r2SCAN meta-GGA gives an O atom (bonded to 1 In and 2 Ga; 2.70 Å from the defect) at an O vacancy holding two H (charge 0; as two H on metals; the missing O was bonded to 2 In and 2 Ga; nearest metals In at 1.9 Å, Ga at 2.1 Å, In at 2.1 Å, Ga at 2.9 Å and Ga at 3.4 Å) in amorphous indium gallium oxide with an atomic In:Ga ratio of 2:1 (remark: not checked against measurements; a learned potential made the glass; includes a lasting rearrangement of the glass; with the core hole its sign may differ) an initial-state ΔBE(O 1s) vs. the O mean in the defect-free film of -0.11 eV and an initial-state O 1s core-level shift (CLS) from the same atom's binding energy in the pristine structure of -0.17 eV.
r2SCAN meta-GGA predicts that an O atom (bonded to 2 Ga and 1 Zn; 3.59 Å from the defect) at an O vacancy (charge 0; the missing O was bonded to 2 Ga and 2 Zn; nearest metals Ga at 1.6 Å, Ga at 1.8 Å, Zn at 2.5 Å, Zn at 2.6 Å and Zn at 2.8 Å) in amorphous gallium zinc oxide with an atomic Ga:Zn ratio of 2:1 (remark: not checked against measurements; a learned potential made the glass; with the core hole its sign may differ) has an initial-state ΔBE(O 1s) vs. the O mean in the defect-free film of -0.30 eV and an initial-state O 1s core-level shift (CLS) from the same atom's binding energy in the pristine structure of 0.11 eV.
r2SCAN meta-GGA gives an O atom (bonded to 1 In, 1 Ga and 1 Zn; 2.79 Å from the defect) at an O vacancy holding one H (charge -1; as H on metal; the missing O was bonded to 2 In, 1 Ga and 1 Zn; nearest metals In at 1.8 Å, Zn at 1.9 Å, Ga at 2.3 Å, In at 2.6 Å and Zn at 3.0 Å) in amorphous InGaZnO4 (remark: not checked against measurements; a learned potential made the glass; it may ionize in a larger cell; metals trap two of the electrons, and in HSE06 such forms are almost never as stable as charge +1; without the cell's charged background, about 0.2 eV higher per unit of positive charge; with the core hole its sign may differ) an initial-state ΔBE(O 1s) vs. the O mean in the defect-free film of -0.42 eV and an initial-state O 1s core-level shift (CLS) from the same atom's binding energy in the pristine structure of -0.15 eV.
r2SCAN meta-GGA predicts that an O atom (bonded to 1 In and 3 Ga; 3.18 Å from the defect) at interstitial H (charge -1; as H on metal; nearest metals In at 1.9 Å, In at 2.0 Å, Ga at 3.2 Å, Ga at 3.2 Å and In at 3.5 Å) in amorphous In-Ga oxide (In:Ga = 1:2) (remark: not checked against measurements; a learned potential made the glass; usually not the lowest form at this charge; includes a lasting rearrangement of the glass; without the cell's charged background, about 0.2 eV higher per unit of positive charge; with the core hole its sign may differ) has an initial-state ΔBE(O 1s) vs. the O mean in the defect-free film of 0.20 eV and an initial-state O 1s core-level shift (CLS) from the same atom's binding energy in the pristine structure of 0.27 eV.
r2SCAN meta-GGA predicts that an O atom (bonded to 3 Ga; 3.67 Å from the defect) at an O vacancy (charge +2; the missing O was bonded to 3 Ga; nearest metals Ga at 1.8 Å, Ga at 2.0 Å, Ga at 2.4 Å, Ga at 3.2 Å and Ga at 3.2 Å) in amorphous gallium zinc oxide with an atomic Ga:Zn ratio of 5:1 (remark: not checked against measurements; a learned potential made the glass; without the cell's charged background, about 0.2 eV higher per unit of positive charge; with the core hole its sign may differ) has an initial-state ΔBE(O 1s) vs. the O mean in the defect-free film of 0.47 eV and an initial-state O 1s core-level shift (CLS) from the same atom's binding energy in the pristine structure of -0.11 eV.
r2SCAN meta-GGA gives an O atom (bonded to 2 In and 1 Ga; 3.68 Å from the defect) at an O vacancy holding one H (charge -1; as H on metal; the missing O was bonded to 3 In and 1 Ga; nearest metals In at 1.8 Å, Ga at 1.9 Å, In at 2.4 Å, In at 2.8 Å and In at 3.4 Å) in amorphous indium gallium zinc oxide with an atomic ratio of In:Ga:Zn = 10:1:1 (remark: not checked against measurements; a learned potential made the glass; it may ionize in a larger cell; metals trap two of the electrons, and in HSE06 such forms are almost never as stable as charge +1; without the cell's charged background, about 0.2 eV higher per unit of positive charge; with the core hole its sign may differ) an initial-state ΔBE(O 1s) vs. the O mean in the defect-free film of 0.34 eV and an initial-state O 1s core-level shift (CLS) from the same atom's binding energy in the pristine structure of -0.01 eV.
r2SCAN meta-GGA gives an O atom (bonded to 2 In and 2 Zn; 2.93 Å from the defect) at an O vacancy (charge 0; the missing O was bonded to 3 In; nearest metals In at 1.9 Å, In at 1.9 Å, In at 2.3 Å, Zn at 3.5 Å and Zn at 3.5 Å) in amorphous indium gallium zinc oxide with an atomic ratio of In:Ga:Zn = 3:1:2 (remark: not checked against measurements; a learned potential made the glass; with the core hole its sign may differ) an initial-state ΔBE(O 1s) vs. the O mean in the defect-free film of -0.19 eV and an initial-state O 1s core-level shift (CLS) from the same atom's binding energy in the pristine structure of 0.01 eV.
r2SCAN meta-GGA gives an O atom (bonded to 2 In and 1 Ga; 3.78 Å from the defect) at interstitial H (charge +1; as a hydroxyl; nearest metals Ga at 2.4 Å, Ga at 2.5 Å, In at 2.7 Å, Ga at 2.9 Å and Ga at 3.0 Å) in amorphous indium gallium zinc oxide with an atomic ratio of In:Ga:Zn = 2:3:1 (remark: not checked against measurements; a learned potential made the glass; without the cell's charged background, about 0.2 eV higher per unit of positive charge; with the core hole its sign may differ) an initial-state ΔBE(O 1s) vs. the O mean in the defect-free film of 0.19 eV and an initial-state O 1s core-level shift (CLS) from the same atom's binding energy in the pristine structure of 0.04 eV.
r2SCAN meta-GGA predicts that an O atom (bonded to 1 In and 2 Ga; to 1 In and 3 Ga without the defect; 3.58 Å from the defect) at interstitial H (charge +1; as a hydroxyl; nearest metals Ga at 2.3 Å, Ga at 2.5 Å, In at 2.7 Å, In at 2.8 Å and Ga at 3.3 Å) in amorphous indium gallium oxide with an atomic In:Ga ratio of 1:1 (remark: not checked against measurements; a learned potential made the glass; includes a lasting rearrangement of the glass; without the cell's charged background, about 0.2 eV higher per unit of positive charge; with the core hole its sign may differ) has an initial-state ΔBE(O 1s) vs. the O mean in the defect-free film of -0.31 eV and an initial-state O 1s core-level shift (CLS) from the same atom's binding energy in the pristine structure of -0.07 eV.
r2SCAN meta-GGA gives an O atom (bonded to 2 In and 2 Zn; 3.94 Å from the defect) at interstitial H (charge +1; as a hydroxyl; nearest metals Zn at 2.3 Å, Zn at 2.4 Å, In at 2.5 Å, In at 2.7 Å and Zn at 2.9 Å) in amorphous In-Zn oxide (In:Zn = 1:5) (remark: not checked against measurements; a learned potential made the glass; without the cell's charged background, about 0.2 eV higher per unit of positive charge; with the core hole its sign may differ) an initial-state ΔBE(O 1s) vs. the O mean in the defect-free film of 0.65 eV and an initial-state O 1s core-level shift (CLS) from the same atom's binding energy in the pristine structure of -0.01 eV.
r2SCAN meta-GGA predicts that an O atom (bonded to 3 Ga; 3.11 Å from the defect) at interstitial H (charge -1; as a hydroxyl; nearest metals Ga at 2.5 Å, Ga at 2.5 Å, Ga at 2.8 Å, Ga at 2.9 Å and Ga at 3.1 Å) in amorphous-phase Ga2O3 (remark: not checked against measurements; a learned potential made the glass; metals trap two of the electrons; without the cell's charged background, about 0.2 eV higher per unit of positive charge; with the core hole its sign may differ) has an initial-state ΔBE(O 1s) vs. the O mean in the defect-free film of -0.55 eV and an initial-state O 1s core-level shift (CLS) from the same atom's binding energy in the pristine structure of -0.17 eV.
r2SCAN meta-GGA predicts that an O atom (bonded to 1 Ga and 3 Zn; 3.13 Å from the defect) at an O vacancy (charge 0; the missing O was bonded to 1 Ga and 2 Zn; nearest metals Ga at 1.5 Å, Zn at 1.5 Å, Zn at 2.2 Å, Zn at 3.2 Å and Zn at 3.6 Å) in amorphous gallium zinc oxide with an atomic Ga:Zn ratio of 1:5 (remark: not checked against measurements; a learned potential made the glass; with the core hole its sign may differ) has an initial-state ΔBE(O 1s) vs. the O mean in the defect-free film of 0.13 eV and an initial-state O 1s core-level shift (CLS) from the same atom's binding energy in the pristine structure of -0.13 eV.
r2SCAN meta-GGA gives an O atom (neighbours Ga at 1.95 Å (which has 5 O), Ga at 2.10 Å (5 O), In at 2.14 Å (5 O), In at 2.17 Å (6 O); 2.45 Å from the defect) at an O vacancy (charge 0; the missing O was bonded to 1 In, 2 Ga and 1 Zn; nearest metals Ga at 1.5 Å, Zn at 1.7 Å, Ga at 2.3 Å, In at 2.3 Å and Ga at 3.5 Å) in amorphous indium gallium zinc oxide with an atomic ratio of In:Ga:Zn = 1:4:1 (remark: not checked against measurements; a learned potential made the glass; with the core hole its sign may differ) an initial-state ΔBE(O 1s) vs. the O mean in the defect-free film of 0.54 eV and an initial-state O 1s core-level shift (CLS) from the same atom's binding energy in the pristine structure of 0.39 eV.
r2SCAN meta-GGA predicts that an O atom (bonded to 2 In and 2 Zn; 3.86 Å from the defect) at interstitial H (charge -1; as a hydroxyl; nearest metals Zn at 2.2 Å, Zn at 2.4 Å, Zn at 2.5 Å, In at 2.7 Å and In at 2.7 Å) in amorphous In-Zn oxide (In:Zn = 1:2) (remark: not checked against measurements; a learned potential made the glass; metals trap two of the electrons, and in HSE06 such forms are almost never as stable as charge +1; includes a lasting rearrangement of the glass; without the cell's charged background, about 0.2 eV higher per unit of positive charge; with the core hole its sign may differ) has an initial-state ΔBE(O 1s) vs. the O mean in the defect-free film of -0.29 eV and an initial-state O 1s core-level shift (CLS) from the same atom's binding energy in the pristine structure of 0.33 eV.
r2SCAN meta-GGA predicts that an O atom (bonded to 2 In and 1 Zn; to 3 In and 1 Zn without the defect; 3.45 Å from the defect) at an O vacancy holding two H (charge +2; as one H on metal and a hydroxyl; the missing O was bonded to 4 In; nearest metals In at 1.9 Å, In at 2.4 Å, In at 2.5 Å, In at 2.9 Å and Zn at 3.5 Å) in amorphous indium zinc oxide with an atomic In:Zn ratio of 2:1 (remark: not checked against measurements; a learned potential made the glass; without the cell's charged background, about 0.2 eV higher per unit of positive charge; with the core hole its sign may differ) has an initial-state ΔBE(O 1s) vs. the O mean in the defect-free film of 0.09 eV and an initial-state O 1s core-level shift (CLS) from the same atom's binding energy in the pristine structure of 0.18 eV.
r2SCAN meta-GGA gives an O atom (bonded to 1 Ga and 2 Zn; to 1 Ga and 3 Zn without the defect; 3.89 Å from the defect) at interstitial H (charge -1; as a hydroxyl; nearest metals Zn at 2.4 Å, Zn at 2.5 Å, Ga at 2.6 Å, Ga at 2.7 Å and Zn at 2.7 Å) in amorphous Ga-Zn oxide (Ga:Zn = 1:1) (remark: not checked against measurements; a learned potential made the glass; metals trap two of the electrons; includes a lasting rearrangement of the glass; without the cell's charged background, about 0.2 eV higher per unit of positive charge; with the core hole its sign may differ) an initial-state ΔBE(O 1s) vs. the O mean in the defect-free film of 0.03 eV and an initial-state O 1s core-level shift (CLS) from the same atom's binding energy in the pristine structure of -0.33 eV.
r2SCAN meta-GGA predicts that an O atom (bonded to 4 In; 3.06 Å from the defect) at an O vacancy (charge +2; the missing O was bonded to 3 In; nearest metals In at 2.3 Å, In at 2.5 Å, In at 2.8 Å, In at 3.2 Å and In at 3.2 Å) in amorphous indium zinc oxide with an atomic In:Zn ratio of 5:1 (remark: not checked against measurements; a learned potential made the glass; without the cell's charged background, about 0.2 eV higher per unit of positive charge; with the core hole its sign may differ) has an initial-state ΔBE(O 1s) vs. the O mean in the defect-free film of 0.78 eV and an initial-state O 1s core-level shift (CLS) from the same atom's binding energy in the pristine structure of 0.31 eV.
r2SCAN meta-GGA predicts that an O atom (bonded to 3 In and 1 Ga; 3.18 Å from the defect) at an O vacancy (charge +2; the missing O was bonded to 3 In; nearest metals In at 2.4 Å, In at 2.6 Å, In at 2.8 Å, In at 2.8 Å and Ga at 2.9 Å) in amorphous indium gallium oxide with an atomic In:Ga ratio of 3:1 (remark: not checked against measurements; a learned potential made the glass; without the cell's charged background, about 0.2 eV higher per unit of positive charge; with the core hole its sign may differ) has an initial-state ΔBE(O 1s) vs. the O mean in the defect-free film of 0.63 eV and an initial-state O 1s core-level shift (CLS) from the same atom's binding energy in the pristine structure of 0.02 eV.
r2SCAN meta-GGA predicts that an O atom (neighbours In at 2.06 Å (which has 4 O), In at 2.10 Å (5 O), In at 2.21 Å (6 O); 2.65 Å from the defect) at an O vacancy (charge +2; the missing O was bonded to 3 In; nearest metals In at 2.1 Å, In at 2.2 Å, In at 2.5 Å, In at 3.4 Å and In at 3.8 Å) in amorphous-phase In2O3 (remark: not checked against measurements; a learned potential made the glass; without the cell's charged background, about 0.2 eV higher per unit of positive charge; with the core hole its sign may differ) has an initial-state ΔBE(O 1s) vs. the O mean in the defect-free film of 0.39 eV and an initial-state O 1s core-level shift (CLS) from the same atom's binding energy in the pristine structure of 0.90 eV.
r2SCAN meta-GGA predicts that an O atom (bonded to 3 In and 1 Zn; 2.79 Å from the defect) at an O vacancy holding one H (charge -1; as H on metal; the missing O was bonded to 3 In; nearest metals In at 1.4 Å, In at 2.2 Å, In at 2.6 Å, In at 3.6 Å and Ga at 3.8 Å) in amorphous indium gallium zinc oxide with an atomic ratio of In:Ga:Zn = 4:1:1 (remark: not checked against measurements; a learned potential made the glass; metals trap two of the electrons, and in HSE06 such forms are almost never as stable as charge +1; includes a lasting rearrangement of the glass; without the cell's charged background, about 0.2 eV higher per unit of positive charge; with the core hole its sign may differ) has an initial-state ΔBE(O 1s) vs. the O mean in the defect-free film of -0.40 eV and an initial-state O 1s core-level shift (CLS) from the same atom's binding energy in the pristine structure of 0.07 eV.
r2SCAN meta-GGA predicts that an O atom (bonded to 3 In and 1 Zn; 1.81 Å from the defect) at interstitial H (charge -1; as a hydroxyl; nearest metals Zn at 2.3 Å, Zn at 2.4 Å, Zn at 2.5 Å, Zn at 2.6 Å and In at 2.8 Å) in amorphous indium gallium zinc oxide with an atomic ratio of In:Ga:Zn = 2:1:3 (remark: not checked against measurements; a learned potential made the glass; metals trap two of the electrons, and in HSE06 such forms are almost never as stable as charge +1; includes a lasting rearrangement of the glass; without the cell's charged background, about 0.2 eV higher per unit of positive charge; with the core hole its sign may differ) has an initial-state ΔBE(O 1s) vs. the O mean in the defect-free film of 0.01 eV and an initial-state O 1s core-level shift (CLS) from the same atom's binding energy in the pristine structure of 0.17 eV.
r2SCAN meta-GGA predicts that an O atom (bonded to 3 In and 1 Ga; 2.84 Å from the defect) at an O vacancy holding two H (charge +2; as one H on metal and a hydroxyl; the missing O was bonded to 3 In and 1 Ga; nearest metals In at 2.1 Å, In at 2.2 Å, Ga at 2.4 Å, In at 2.4 Å and Ga at 3.7 Å) in amorphous indium gallium zinc oxide with an atomic ratio of In:Ga:Zn = 3:2:1 (remark: not checked against measurements; a learned potential made the glass; without the cell's charged background, about 0.2 eV higher per unit of positive charge; with the core hole its sign may differ) has an initial-state ΔBE(O 1s) vs. the O mean in the defect-free film of 0.45 eV and an initial-state O 1s core-level shift (CLS) from the same atom's binding energy in the pristine structure of 0.28 eV.
r2SCAN meta-GGA predicts that an O atom (bonded to 3 In and 1 Zn; 3.87 Å from the defect) at an O vacancy (charge +2; the missing O was bonded to 3 In and 1 Zn; nearest metals Zn at 2.1 Å, In at 2.5 Å, In at 2.6 Å, In at 2.8 Å and Zn at 3.1 Å) in amorphous In-Ga-Zn oxide (In:Ga:Zn = 5:1:3) (remark: not checked against measurements; a learned potential made the glass; includes a lasting rearrangement of the glass; without the cell's charged background, about 0.2 eV higher per unit of positive charge; with the core hole its sign may differ) has an initial-state ΔBE(O 1s) vs. the O mean in the defect-free film of 0.53 eV and an initial-state O 1s core-level shift (CLS) from the same atom's binding energy in the pristine structure of 0.11 eV.
r2SCAN meta-GGA gives an O atom (bonded to 1 In, 1 Ga and 1 Zn; 3.73 Å from the defect) at an O vacancy with one H 2.9 Å away (charge -1; as H on metal; the missing O was bonded to 1 Ga and 2 Zn; the metals nearest to the vacant site are Ga at 1.5 Å, Zn at 1.7 Å, Zn at 1.8 Å, Zn at 2.7 Å and Ga at 3.3 Å) in amorphous indium gallium zinc oxide with an atomic ratio of In:Ga:Zn = 1:3:6 (remark: not checked against measurements; a learned potential made the glass; metals trap two of the electrons, and in HSE06 such forms are almost never as stable as charge +1; without the cell's charged background, about 0.2 eV higher per unit of positive charge; with the core hole its sign may differ) an initial-state ΔBE(O 1s) vs. the O mean in the defect-free film of -0.72 eV and an initial-state O 1s core-level shift (CLS) from the same atom's binding energy in the pristine structure of -0.29 eV.
r2SCAN meta-GGA predicts that an O atom (bonded to 4 Zn; 2.87 Å from the defect) at interstitial H (charge -1; as H on metal; nearest metals Zn at 1.6 Å, In at 1.9 Å, Zn at 2.4 Å, Zn at 3.1 Å and Zn at 3.4 Å) in amorphous indium zinc oxide with an atomic In:Zn ratio of 1:3 (remark: not checked against measurements; a learned potential made the glass; usually not the lowest form at this charge; without the cell's charged background, about 0.2 eV higher per unit of positive charge; with the core hole its sign may differ) has an initial-state ΔBE(O 1s) vs. the O mean in the defect-free film of -0.65 eV and an initial-state O 1s core-level shift (CLS) from the same atom's binding energy in the pristine structure of -0.06 eV.
r2SCAN meta-GGA gives an O atom (bonded to 2 Ga and 1 Zn; 3.40 Å from the defect) at interstitial H (charge -1; as a hydroxyl; nearest metals Ga at 2.4 Å, Zn at 2.6 Å, In at 3.0 Å, Ga at 3.1 Å and Ga at 3.5 Å) in amorphous indium gallium zinc oxide with an atomic ratio of In:Ga:Zn = 1:2:1 (remark: not checked against measurements; a learned potential made the glass; it may ionize in a larger cell; metals trap two of the electrons, and in HSE06 such forms are almost never as stable as charge +1; without the cell's charged background, about 0.2 eV higher per unit of positive charge; with the core hole its sign may differ) an initial-state ΔBE(O 1s) vs. the O mean in the defect-free film of -0.25 eV and an initial-state O 1s core-level shift (CLS) from the same atom's binding energy in the pristine structure of -0.09 eV.